First-principles data

Within DFT-PBEsol, Cl₆Rb₃Ti (space group R-3) (remark: doubtful: the gap is so narrow that the bands may be crossed or inverted) is found to have a calculated energy band gap of 0.06 eV.